First-principles data

* amorphous InGaZnO4 with 6.9 OH groups/nm², C atom (bonded to 3 H and N; one of 10 alike) of intact adsorbed Ta(NMe2)5, areal coverage of 0.86 per square nanometer: r2SCAN+rVV10 (remark: one small patch, and a learned potential made the glass; the surface is metastable, as it has a lower form; at best metastable, as a reacted form is lower) shortest C–H bond length 1.09 angstrom, longest C–H bond length 1.10 angstrom, bonded C–N distance 1.44 angstrom, vertical distance above the highest heavy atom of the adsorbate-free surface 0.5 angstrom
* amorphous In-Ga-Zn-O (In:Ga:Zn = 1:1:4), O atom (bonded to 4 Zn; 2.94 Å from the defect) at interstitial H (charge -1; as a hydroxyl; nearest metals Ga at 2.4 Å, Zn at 2.5 Å, Zn at 2.6 Å, Ga at 2.8 Å and Ga at 3.0 Å): LAK on r2SCAN geometries (remark: such values missed their lab check; a learned potential made the glass; it may ionize in a larger cell; metals trap two of the electrons, and in HSE06 such forms are almost never as stable as charge +1) ¹⁷O quadrupolar coupling constant C_Q -2.44 MHz
* interstitial C near the interfaces of SiO2 on 4H-SiC(0001) and (000-1), 0.9 Å into the amorphous SiO2 from interface 2, the C face, (000-1), of 4H-SiC against SiO2, bonded to 2 O + 1 Si at charge +1, bonded to 2 O + 2 Si at charge -2, Fermi level at the VBM of 4H-SiC, against graphite: DFT (r2SCAN) (remark: one site in one model; includes a wider rearrangement of the stack; not checked against measurements) formation energy for a defect charge of 0 2.22 eV
* As on S's site in free-standing monolayer 1T-HfS2: hybrid DFT (HSE06) (remark: a further charge may be stable) ground-state charge for electron chemical potential at midgap -1 e, largest stable q (signed) 2 e, smallest stable q (signed) -1 e
* gaseous HN3, name: hydrazoic acid: r2SCAN-D4//ωB97X-D3(BJ) (remark: not checked against measurements; the ion is at best metastable) vertical detachment energy (VDE) of the anion 1.24 eV
* nitrogen–krypton neutral-atom pair in isolation, zero of energy at infinitely separated atoms, lowest electronic state obtained: scalar-relativistic PBE0 (remark: not checked against measurements) E_int at R = 2.6 Å 0.264 eV, E_int at R = 2.8 Å 0.125 eV, E_int at R = 3 Å 0.055 eV, E_int at R = 3.25 Å 0.016 eV
* gas-phase dissociative ionization e⁻ + Cu(acac)(SMe2) → Cu(SMe2) + acac⁺ (rearranged) + 2 e⁻, acac: acetylacetonato: r2SCAN-D4//ωB97X-D3(BJ) (remark: not checked against measurements) thermochemical threshold Eth(0 K) 12.67 eV
* zinc-blende Si0.5Ge0.5, nitrogen at the silicon position, an ordered alloy, charge 0, spin 1/2, about Td symmetry, nucleus: Ge with 4 Si at 2.40 Å, 5.71 Å from the atom with the most spin, mean of 12 alike: PBEsol on HSE06 geometries Voronoi atomic spin population ρ 0.000 electrons